Simulation summary

At the SCAN level, a neutral Al interstitial in Nb3Mo3Al2C4 [P3m1] (48-atom cell, from the pure elements) (remark: doubtful: it includes the strain energy of another functional's geometry) shows a formation energy E_f of 2.4 eV. At the PBEsol+D3(BJ) level, neutral Ga_{Al} (site 2 of 2) in GaAlSb₂ [C222, orthorhombic] (relative to the pure elements, supercell of 24 atoms) (remark: doubtful: it includes the strain energy of another functional's geometry) shows a formation energy E_f of -0.1 eV. At the DFT (LDA) level, neutral V_{Cu} (6-fold site) in Cu₂ZnO₄ [R3m, rhombohedral] (relative to the pure elements, supercell of 28 atoms) (remark: doubtful: it includes the strain energy of another functional's geometry) shows a formation energy E_f of 4.4 eV. According to BEEF-vdW, a neutral Sb-on-Ga antisite (site 3 of 3) in Ga6AsSb5 [C2] (36-atom cell, from the pure elements) (remark: doubtful: it includes the strain energy of another functional's geometry) has a formation energy E_f of 1.9 eV. According to DFT-PBEsol, a neutral N vacancy (next to 3 Al and 1 Sc) in Sc2GaAl5N8 [Cm] (32-atom cell, from the pure elements) has a formation energy E_f of 4.8 eV. According to OFR2, neutral V_{Ba} in BaInP [P4/nmm, tetragonal] (relative to the pure elements, supercell of 24 atoms) (remark: doubtful: it includes the strain energy of another functional's geometry) has a formation energy E_f of 5.2 eV. At the DFT-PBEsol level, neutral V_{Ga} in Mg₅Ga₄Al₄ [P-1, triclinic] (relative to the pure elements, supercell of 26 atoms) shows a formation energy E_f of 1.0 eV. According to DFT (LDA), neutral V_{Al} (14-fold site) in Fe₂PtAl₃ [P4/mmm, tetragonal] (relative to the pure elements, supercell of 24 atoms) (remark: doubtful: it includes the strain energy of another functional's geometry) has a formation energy E_f of 4.3 eV. According to DFT-PBEsol, neutral V_{Mg} (site 1 of 2) in Mg₃Pb₄Se₇ [C2/m, monoclinic] (relative to the pure elements, supercell of 42 atoms) has a formation energy E_f of 3.0 eV. According to MACE-MPA-0 (machine-learned potential), neutral Zn_{Mg} (site 3 of 3) in Mg₃CdZn₂S₆ [Cm, monoclinic] (relative to the pure elements, supercell of 36 atoms) has a formation energy E_f of 1.2 eV. At the r2SCAN+rVV10 level, a neutral Ba vacancy in Ba2V5O9 [P4/mmm] (32-atom cell, from the pure elements) shows a formation energy E_f of 6.1 eV. At the DFT-HSE06 level, neutral Hf_{Fe} in HfFeIn₅ [Pmmm, orthorhombic] (relative to the pure elements, supercell of 28 atoms) (remark: doubtful: it includes the strain energy of another functional's geometry) shows a formation energy E_f of 0.5 eV. According to DFT-PBEsol, neutral V_{Ga} in URuGa [P31m, trigonal] (relative to the pure elements, supercell of 27 atoms) has a formation energy E_f of 1.5 eV. At the TM level, neutral Nᵢ in Mg₄La₂PdAu [Amm2, orthorhombic] (relative to the pure elements, supercell of 32 atoms) (remark: doubtful: it includes the strain energy of another functional's geometry) shows a formation energy E_f of -1.4 eV. According to DFT-r2SCAN, neutral V_{In} in La₅Ag₂In [I4/mcm, tetragonal] (relative to the pure elements, supercell of 32 atoms) has a formation energy E_f of 2.4 eV. At the DFT-r2SCAN level, a neutral Si-on-Co antisite (next to 2 Hf and 6 Si) in Hf3Co2Ni2Si5 [Pmm2] (24-atom cell, from the pure elements) shows a formation energy E_f of 0.5 eV. According to rev-vdW-DF2, neutral Sb_{As} (site 6 of 6) in Ga₅Al₂As₆Sb [Cm, monoclinic] (relative to the pure elements, supercell of 42 atoms) (remark: doubtful: it includes the strain energy of another functional's geometry) has a formation energy E_f of 0.6 eV. According to DFT-r2SCAN, a neutral N vacancy (site 2 of 2) in In4N2PAs [P3m1] (32-atom cell, from the pure elements) has a formation energy E_f of 0.8 eV. According to r2SCAN+rVV10, neutral V_{O} (site 2 of 3) in Ruddlesden-Popper Sr₃Mn₂O₇ (relative to the pure elements, supercell of 48 atoms) (remark: not the ground state; doubtful: it includes the strain energy of another functional's geometry) has a formation energy E_f of 3.3 eV. According to DFT-r2SCAN, a neutral Co interstitial in NbCoGe [F-43m] (48-atom cell, from the pure elements) has a formation energy E_f of 1.5 eV. According to DFT-HSE06, neutral Sn_{Se} (site 2 of 2) in La₄SnSbSe₂ [P2/m, monoclinic] (relative to the pure elements, supercell of 32 atoms) (remark: doubtful: it includes the strain energy of another functional's geometry) has a formation energy E_f of 2.7 eV. At the BEEF-vdW level, neutral V_{Ni} (site 1 of 2) in MoPtNi₂ [Pnma, orthorhombic] (relative to the pure elements, supercell of 32 atoms) (remark: doubtful: it includes the strain energy of another functional's geometry) shows a formation energy E_f of 1.3 eV. At the DFT-r2SCAN level, neutral V_{Al} in In₃Al₂As₅ [C2/m, monoclinic] (relative to the pure elements, supercell of 30 atoms) shows a formation energy E_f of 1.8 eV. According to DFT (LDA), neutral Se_{Te} (site 1 of 4) in Mo₂VSe₂Te₄ [P3m1, trigonal] (relative to the pure elements, supercell of 36 atoms) (remark: doubtful: it includes the strain energy of another functional's geometry) has a formation energy E_f of -0.5 eV.